{"formula": "monoclinic Cs1 Hf2 Se1 Te3", "sg": "P2_1/m", "xc": "r²SCAN+rVV10", "magnetization M [μB per atom]": 0.00}
{"formula": "monoclinic Al16 Cu16 O41 Si4", "sg": "Cm", "xc": "r²SCAN+U+rVV10", "remark": "the magnetic order is undecided", "magnetization M [μB per atom]": 0.03}
{"formula": "orthorhombic Ga2 Mo1 O6", "sg": "Pbcn", "xc": "r2SCAN", "magnetization M [μB per atom]": 0.00}
{"formula": "trigonal Mo12 Nb1 O48 Sb1 Zr4", "sg": "P3", "xc": "r²SCAN+rVV10", "magnetization M [μB per atom]": 0.00}
{"formula": "monoclinic Al1 Cd1 P3 Si1", "sg": "P2_1", "xc": "r²SCAN+rVV10", "magnetization M [μB per atom]": 0.00}
{"formula": "trigonal Hf6 K1 N8", "sg": "P-3m1", "xc": "r²SCAN+rVV10", "magnetization M [μB per atom]": 0.00}
{"formula": "triclinic Ba8 In1 K7 Nb8 S32", "sg": "P1", "xc": "HSEsol", "magnetization M [μB per atom]": 0.00}
{"formula": "monoclinic Ge1 Ru2 Si1", "sg": "P2_1", "xc": "r2SCAN", "magnetization M [μB per atom]": 0.00}